Calculated properties

Task: estimate the r2SCAN+rVV10 result for R-3m MgCN2(01-12) on P63/mmc BaAgSb(0001), fit 2.
Answer: separation work 0.329 J/m², shortest distance across the interface 2.89 Å and interface dipole Δ 0.233 eV

Task: estimate the r2SCAN with HSE06 band edges result for the ZrO2–Ti3Ga interface (remark: a learned potential made the glass; doubtful).
Answer: EF − Ev at the interface 4.14 eV

Q: What does r2SCAN+rVV10 give for the Ta3N5(110) (Cmcm)/Bi2SiO5(100) (Cmc21) interface?
A: The shortest distance across the interface is 2.03 Å and the interface dipole Δ is 0.597 eV.

Task: estimate the HSE06+SOC result for InGaAs (25% In)/In0.25Al0.75As0.4375P0.5625 (substrate: In0.125Al0.875As(001)).
Answer: conduction band lineup (In0.25Al0.75As0.4375P0.5625 measured from In0.25Ga0.75As) 0.367 eV, valence band lineup (In0.25Ga0.75As measured from In0.25Al0.75As0.4375P0.5625) 0.642 eV, calculated energy gap of In0.25Ga0.75As 0.908 eV and calculated energy gap of In0.25Al0.75As0.4375P0.5625 1.92 eV

Task: estimate the r2SCAN+rVV10 result for the TiN(100) (Fm-3m)/CuGaS2(110) (I-42d) interface.
Answer: shortest distance across the interface 2.03 Å and interface dipole Δ -2.12 eV

Q: What does r2SCAN+rVV10 with HSE06 band edges give for the LiC(011) (Immm)/Cu2GeS3(010) (Cc) heterojunction?
A: The valence band lineup (LiC measured from Cu2GeS3) is -2.99 eV and the conduction band lineup (LiC measured from Cu2GeS3) is 0.419 eV.

Q: What does r2SCAN+rVV10 give for the ZnSe(110) (F-43m)/Sc2Se3(001) (Fddd) interface?
A: The separation work is 1.00 J/m², the shortest distance across the interface is 2.43 Å and the interface dipole Δ is 0.329 eV.

Q: What does r2SCAN+rVV10 give for the Al(111) (Fm-3m)/ScRh3(111) (Pm-3m) interface?
A: The separation work is 4.61 J/m², the shortest distance across the interface is 2.48 Å and the Φ(Al) − Φ(ScRh3) is -0.286 eV.

Q: What does r2SCAN+rVV10 with HSE06 band edges give for the Bi2Se3(0001) (R-3m)/SrZn2As2(0001) (P-3m1) heterojunction?
A: The valence band lineup (Bi2Se3 measured from SrZn2As2) is -1.06 eV and the conduction band lineup (Bi2Se3 measured from SrZn2As2) is -1.93 eV.

Task: estimate the HSE06+SOC result for InAlAs (50% In)/InP (substrate: In0.5Al0.5As(001)).
Answer: conduction band lineup (InP measured from In0.5Al0.5As) -0.222 eV, valence band lineup (In0.5Al0.5As measured from InP) 0.167 eV, calculated energy gap of In0.5Al0.5As 1.44 eV and calculated energy gap of InP 1.39 eV

Task: estimate the r2SCAN+rVV10 result for the CuAl(10-1) (C2/m)/KMgF3(100) (Pm-3m) interface, fit 2 (remark: this method failed a lab check: work of separation).
Answer: separation work 0.650 J/m²

Task: estimate the r2SCAN+rVV10 result for the CuAl(001) (C2/m)/Y2C3(110) (I-43d) interface, fit 2.
Answer: separation work 2.39 J/m², shortest distance across the interface 1.93 Å and Φ(CuAl) − Φ(Y2C3) 1.77 eV

Q: What does r2SCAN+rVV10 give for P63/mmc Zn(0001) on Pbcn MgTe2O5(010) (remark: this method failed a lab check: work of separation)?
A: The separation work is 0.501 J/m².

Task: estimate the HSE06+SOC result for ZnCdSe (50% Zn)/MgSSe (68.75% Se) (substrate: InP(001)).
Answer: conduction band lineup (MgS0.3125Se0.6875 measured from Zn0.5Cd0.5Se) 0.984 eV, valence band lineup (Zn0.5Cd0.5Se measured from MgS0.3125Se0.6875) 0.918 eV, calculated energy gap of Zn0.5Cd0.5Se 1.75 eV and calculated energy gap of MgS0.3125Se0.6875 3.65 eV

Q: What does r2SCAN+rVV10 with HSE06 band edges give for the NdBO3(101) (Pnma)/ZnO(10-10) (P63mc) heterojunction (remark: 4f levels left out)?
A: The valence band lineup (NdBO3 measured from ZnO) is -0.150 eV and the conduction band lineup (NdBO3 measured from ZnO) is 3.75 eV.

Task: estimate the r2SCAN+rVV10 result for Pmmn Cu3Al(100) on I4/mmm Ca4As2O(101).
Answer: shortest distance across the interface 2.55 Å and interface dipole Δ 2.59 eV

Task: estimate the r2SCAN+rVV10 result for the Cr(110) (Im-3m)/La2O3(110) (Ia-3) interface.
Answer: shortest distance across the interface 1.99 Å and interface dipole Δ 3.49 eV

Q: What does r2SCAN+rVV10 give for the TiRe(111) (Pm-3m)/BaMg2As2(0001) (P-3m1) interface?
A: The shortest distance across the interface is 2.63 Å and the interface dipole Δ is 1.51 eV.

Task: estimate the r2SCAN+rVV10 result for the ZnSb2O6(101) (P42/mnm)/BeSiN2(010) (Pna21) interface.
Answer: separation work 2.53 J/m², shortest distance across the interface 1.63 Å and interface dipole Δ 0.906 eV

Task: estimate the HSE06+SOC result for In0.3125Al0.6875As0.0625P0.9375/In0.5Ga0.5As0.1875P0.8125 (substrate: AlAs0.75P0.25(001)).
Answer: conduction band lineup (In0.5Ga0.5As0.1875P0.8125 measured from In0.3125Al0.6875As0.0625P0.9375) 0.0447 eV, valence band lineup (In0.3125Al0.6875As0.0625P0.9375 measured from In0.5Ga0.5As0.1875P0.8125) -0.471 eV, calculated energy gap of In0.3125Al0.6875As0.0625P0.9375 2.14 eV and calculated energy gap of In0.5Ga0.5As0.1875P0.8125 1.71 eV

Task: estimate the r2SCAN+rVV10 result for the RbErS2(0001) (R-3m)/Ba2ZnBi2(110) (Ibam) interface.
Answer: separation work 0.642 J/m², shortest distance across the interface 3.12 Å and interface dipole Δ -2.70 eV

Task: estimate the r2SCAN+rVV10 result for the Al(100) (Fm-3m)/CuAlTe2(001) (I-42d) interface, fit 3 (remark: this method failed a lab check: work of separation).
Answer: separation work 0.971 J/m²

Task: estimate the HSE06+SOC result for ZnS0.6875Se0.0625Te0.25/Zn0.5Mg0.5S0.5Se0.5 on Zn0.875Cd0.125S(001).
Answer: conduction band lineup (Zn0.5Mg0.5S0.5Se0.5 measured from ZnS0.6875Se0.0625Te0.25) 0.0365 eV, valence band lineup (ZnS0.6875Se0.0625Te0.25 measured from Zn0.5Mg0.5S0.5Se0.5) 0.948 eV, calculated energy gap of ZnS0.6875Se0.0625Te0.25 2.19 eV and calculated energy gap of Zn0.5Mg0.5S0.5Se0.5 3.17 eV

Task: estimate the r2SCAN+rVV10 with HSE06 band edges result for P42/nmc ZrO2(001) on Cmcm DyCl3(001), fit 2 (remark: 4f levels left out).
Answer: valence band lineup (ZrO2 measured from DyCl3) -1.15 eV and conduction band lineup (ZrO2 measured from DyCl3) -0.241 eV

Q: What does r²SCAN give for the ZrO2–Pd3Au interface (remark: a learned potential made the glass; this method failed a lab check: effective work function on HfO₂)?
A: The effective workfunction Φ_eff is 4.98 eV.

Task: estimate the r2SCAN+rVV10 result for P63/mmc CrSb(0001) on Im-3m Nb(111), fit 3.
Answer: separation work 3.65 J/m², shortest distance across the interface 2.55 Å and Φ(CrSb) − Φ(Nb) -0.328 eV

Q: What does r2SCAN+rVV10 give for the Ag(110) (Fm-3m)/BaTiO3(11-20) (R3m) interface?
A: The shortest distance across the interface is 2.33 Å and the interface dipole Δ is 0.660 eV.

Task: estimate the r2SCAN+rVV10 with HSE06 band edges result for Fm-3m CaS(100) on I4/mmm Th2N2Te(101), fit 2.
Answer: valence band lineup (CaS measured from Th2N2Te) -1.38 eV and conduction band lineup (CaS measured from Th2N2Te) -0.0314 eV

Q: What does r2SCAN+rVV10 give for Fm-3m Pt(111) on Pnma Ni3B(010)?
A: The separation work is 4.50 J/m², the shortest distance across the interface is 2.35 Å and the Φ(Pt) − Φ(Ni3B) is 0.896 eV.

Task: estimate the r2SCAN+rVV10 result for the TiW(100) (Fd-3m) [bcc (100)]/SiO2(01-11) (P3221) interface.
Answer: shortest distance across the interface 1.95 Å

Q: What does r2SCAN+rVV10 with HSE06 band edges give for Ta(110) (Im-3m) deposited on LaOS(110) (Cmce) (remark: this method failed a lab check: a barrier's change between two metals on one substrate)?
A: The Ec − EF at the interface is 0.880 eV and the EF − Ev at the interface is 1.63 eV.

Q: What does r²SCAN give for orthorhombic CdFe2Tm6 in #71?
A: The shear elastic modulus is 27 GPa and the elastic modulus is 70 GPa.